First-principles data

compound & case & functional & remark & log10 of the site-normalized net reaction rate in s⁻¹ at 150 °C, with competing channels neglected & log10 of the site-normalized net reaction rate in s⁻¹ at 250 °C, with competing channels neglected & log10 of the site-normalized net reaction rate in s⁻¹ at 350 °C, with competing channels neglected & log10 of the site-normalized net reaction rate in s⁻¹ at 450 °C, with competing channels neglected \\
\hline
2×1-reconstructed Si(100) with both atoms of each dimer terminated by one H apiece & reaction Si-H* + SiH3Me → Si-SiH2Me* + H2 (SiH3Me = methylsilane), in-plane cell area 1.18 nm², pressure of the gas 10 Pa & transition-state theory on HSE06-D3(BJ)//r²SCAN+rVV10 & r2SCAN+rVV10 missed its lab check on sticking probabilities; with estimated vibrations & -21.9 & -17.4 & -14.4 & -12.1 \\